First-principles data

formula & case & functional & average Al–Al bond distance to the substrate before the kick [Å] & bond length d_Al–F to the substrate before the impulse [Å] & pre-kick Bader charge of the kicked Al [e] & average QTAIM charge of the Al atoms directly bonded to it before the impulse [e] & average QTAIM charge of the F atoms directly bonded to it before the impulse [e] \\
\hline
initially clean Al(100) surface with F at a coverage of 0.8 × 10¹⁴ cm⁻² & recoil ejection of Al from the surface, Al pushed directly away from the surface along its normal, 8 Al-Al and 1 Al-F bonds holding it, 1.16 Å beneath the uppermost atom, 1.27 nm² cell at 0 K & r2SCAN & 2.86 & 1.87 & 0.55 & 0.06 & -0.98 \\